{"compound": "orthorhombic AgCu3Ni2", "space_group": "Amm2", "method": "MACE-MPA-0 (machine-learned potential)", "volume [Å³/atom]": 12.6}
{"compound": "HfTiS4", "space_group": "Pc", "method": "PBE", "volume [Å³/atom]": 18.8}
{"compound": "Ti2CuAl", "space_group": "Pmmm", "method": "EAM (force field)", "remark": "doubtful: it relaxed to a cell whose proportions differ from the given one's by over 8%", "volume [Å³/atom]": 16.1}
{"compound": "trigonal Ga2InB3N3P3", "space_group": "P31m", "method": "PET-MAD-S 1.6 (machine-learned potential)", "volume [Å³/atom]": 12.4}